DFT results

## CsK3Na4Se4 [P-43m]
PBEsol+D3 results
hole mass (harmonic mean over directions): 2.946 m_e
highest zone-centre vibration of the computed cell: 180.9 cm⁻¹

## Ga3AlN2P2 [Cm], C atom occupying a N lattice site (next to 4 Ga), 1 out of 8
r2SCAN meta-GGA results
substitution energy: 2.05 eV

## ZrN (zirconium nitride) [P6_3/mmc]
DFT (PBE) results
remark: doubtful
mean Fermi velocity: 4.557 10⁵ m/s

## Pd2Ga9Pb [P4/m], far pair
PET-OMAD-S (machine-learned potential) results
interaction energy of the pair (negative for attraction): 0.140 eV

## wurtzite magnesium telluride, (11-20) facet, 20.5-Å-thick slab
MACE-MPA-0 (machine-learned potential) results
surface energy: 0.29 J/m2

## MoRu [P-6m2], (11-20) facet, 12.3-Å-thick slab
optB88-vdW results
remark: doubtful: it includes the strain energy of another functional's geometry
surface energy: 2.81 J/m2

## Ge2S3Se, Te atom occupying a S lattice site (site 2 of 3) in a sheet, 1 out of 18
DFT (PBE) results
remark: doubtful
electron affinity: 5.81 eV

## Ga6P5As [C2], (100) facet, 17.6-Å-thick slab
HSE06@PBE results
ionization potential: 5.64 eV

## LaFe2P2 [I4/mmm], (101) facet, 10.7-Å-thick slab
PET-OMat-S (machine-learned potential) results
surface energy: 1.57 J/m2

## In3P2As [Imm2], (010) facet, 6.3-Å-thick slab
r2SCAN meta-GGA results
mean distance to the nearest neighbour: 2.556 Å
distance between the film's outermost nuclei: 4.652 Å
shortest distance between two atoms: 2.524 Å

## Zr2In3Al3 [P-4m2], neutral vacancy on the Al sublattice (next to 4 Al, 4 In and 4 Zr), periodic cell with 32 atoms
DFT (PBE) results
density of states within about 0.4 eV of the Fermi level: 0.432 states/eV per atom

## Cd3SSe2 [P-3m1], (10-10) facet, 3.4-Å-thick slab
DFT (PBEsol) results
electron affinity: 4.56 eV

## InGaAl2O6 [R3]
DFT-LDA results
calculated widest gap near the Fermi level: 3.026 eV
calculated gap between filled and empty levels: 3.026 eV

## KNaTa2O6 [P4/mmm], W atom occupying a Ta lattice site, 1 out of 6
DFT (PBE) results
substitution energy: 2.85 eV

## Mo2S3Te, 2D sheet
HSE06 hybrid DFT results
calculated band gap: 1.99 eV

## Mg2CdZn2S5 [R3m], (11-20) facet, 3.9-Å-thick slab
DFT (PBE) results
electron affinity: 3.50 eV

## Ga2AlP3 [I-4m2], (100) facet, 5.8-Å-thick slab
HSE06@PBE results
electron affinity: 4.87 eV

## TiPtSeS2Te, sheet
r2SCAN meta-GGA results
remark: doubtful: it includes the strain energy of another functional's geometry
formation energy: -0.81 eV/atom

## TaSn3Se8 [P2/m], neutral Ta on the Sn site (site 1 of 2), periodic cell with 24 atoms
PBE+D3(BJ) results
mean outward shift of the defect site's first shell of neighbours: -0.142 Å
largest shift of a host atom: 0.308 Å

## Pt2SSe2Te [Pm], Bi atom occupying a Te lattice site, 1 out of 4
PBE+D3(BJ) results
substitution energy: 0.16 eV

## MoSSe [P-3m1], sheet, 4 layers
r2SCAN+rVV10 results
ionization potential: 5.51 eV

## TiTaSi2 [P-6m2], (010) facet, 5.8-Å-thick slab
r2SCAN meta-GGA results
work function: 3.42 eV

## W4Mo [C2/m]
DFT (PBEsol) results
density of states within about 0.2 eV of the Fermi level: 0.488 states/eV per atom

## TaNbN [P4/nmm], (100) facet, 7.9-Å-thick slab
DFT (PBE) results
density of states within about 0.2 eV of the Fermi level: 0.729 states/eV per atom

## CuCrSnS4 [Imma], Hf atom occupying a Sn lattice site, 1 out of 4
DFT (PBEsol) results
net spin moment of the cell: 0.000 μB
largest spin moment on one atom: 2.479 μB

## CuPt-ordered InGaSb2, (11-20) facet, 6.8-Å-thick slab
r2SCAN meta-GGA results
calculated smallest direct gap: 0.676 eV
experiment: bulk Ga0.5In0.5Sb (alloy, F-43m): band gap 0.34 eV

## Cs2KRbS6 [Cm]
DFT (PBEsol) results
mean distance from Rb to its 9 nearest neighbours: 3.457 Å
mean distance from K to its 9 nearest neighbours: 3.441 Å

## C14 TaCo2, (10-10) facet, 4.1-Å-thick slab
DFT (PBE) results
calculated band gap: 0.00 eV

## TaNb3V2C6 [C2/m]
SevenNet-0 (machine-learned potential) results
remark: without LO-TO splitting
highest zone-center phonon: 630 cm-1

## ZnCdRh4O8 [F-43m]
PBEsol+U results
remark: doubtful: it includes the strain energy of another functional's geometry
energy of mixing from ZnRh2O4 and CdRh2O4 in the Fd-3m structure: 12.37 meV/atom

## beta-SrSi2 [I41/amd], (110) surface, 7.9 Å film
DFT (PBE) results
density of states within about 0.2 eV of the Fermi level: 0.488 states/eV per atom

## BiBr3 (bismuth bromide) [C2/m]
r2SCAN+D3(BJ) results
remark: doubtful
hole mass (harmonic mean over directions): 2.791 m_e